DFT results

[Stillinger-Weber (force field)] Cd3Te2Se [Cmc21]: CdSe–CdTe mixing energy (P63mc endmembers as reference) = 6.618 meV/atom